Computed values

## Au<sub>3</sub>In<sub>4</sub>Sb<sub>2</sub> (Immm, orthorhombic), (010) slab, slab thickness = 7.0 Å
DFT-r2SCAN results
remark: doubtful: the cell's symmetry or starting geometry may have kept it from a lower structure
surface energy: 0.49 J/m²

## Se<sub>4</sub>Ti<sub>3</sub> (C2/m, monoclinic), (010) slab, slab thickness = 3.5 Å
PET-MAD-S 1.6 (machine-learned potential) results
surface energy: 0.51 J/m²